DFT results

r2SCAN gives Ca₄HgPb₂ intermetallic in R3̄m (remark: doubtful: the gap is so narrow that the bands may be crossed or inverted) a computed smallest direct gap of 0.519 eV.
HSE06@PBE predicts that a two-dimensional crystal of hafnium tin sulfide (HfSn₂S₆) (in-plane strain: +1.2%, biaxial) has a computed smallest direct gap of 2.369 eV.
r²SCAN0 predicts that cadmium magnesium sulfide (Cd₂MgS₃) in Cc has a computed smallest direct gap of 3.880 eV.
rev-vdW-DF2 predicts that SiCl3 in R-3 (-2.4% biaxial strain in the (0001) plane, other dimensions held) has a computed smallest direct gap of 5.087 eV.